Calculated properties

Q: What does DD-r2SCAN give for the As_O defect in monoclinic HfO2 in P21/c, No. 14 (at the O site with 3 Hf neighbors (average distance 2.08 Å), spin moment 1 μB in the 0 charge state and 0 μB in the -1 charge state) (remark: one charge is never the lowest (negative U); the host also self-traps holes; such values missed their lab check)?
A: The photon energy of vertical emission on hole capture at charge -1, if radiative is 3.00 eV and the optical ionization energy (vertical) for hole detrapping from charge 0 is 4.92 eV.